Calculations on a 2D form of monoclinic ScSbSe₃ (space group #11) (1-layer slab) with HSE06+D3 yield a cleavage energy of 0.21 J m⁻².